the decomposition step of surface-bound cyclic C(CH2CH)CH(O)CHCHCHCH to cyclic C(CHCH)CH(O)CHCHCHCH plus adsorbed H on Ru(10-11) was studied in RPBE//rev-vdW-DF2 (remark: not checked against measurements), where its reaction energy relative to isolated adsorbed species, without coadsorbate interactions equals -0.44 eV.